First-principles data

NaYTl2Cl6 (R-3) / HSE06 / cell volume per atom: 30 Å3/atom
Mg₂Pd₄AuBi (R3̄m, No. 166) / MVS / density of states within about 0.2 eV of the Fermi energy: 0.344 states/eV per atom
HfTi₂Zn₃ (P4/mmm, No. 123) / PBEsol / cell volume per atom: 16 Å3/atom
Ba₂Ca₃Ag₂ (C2/m, No. 12), (110) facet, film thickness 8.4 Å / r2SCAN / mean NN distance: 3.160 angstrom / separation of the film's two opposite outermost atomic planes: 6.673 angstrom / shortest interatomic distance: 3.073 angstrom
CaRh₂GeP (I4mm, No. 107), (100) facet, film thickness 8.0 Å / rVV10 (remark: doubtful: it includes the strain energy of another functional's geometry) / surface formation energy: 1.4 J/m2
Co3NiP4 (Pm) / SOGGA / density of states within about 0.4 eV of the Fermi energy: 0.561 states/eV per atom
MgSbSe₂Br, (110) film, thickness ≈ 11 Å, indices referred to the ordered cell / HISS+SOC / calculated Eg^dir: 2.652 eV
RbLiBr2 (Immm), (100) surface, 8.5 Å film / HSE06 / calculated band gap Eg: 5.1 eV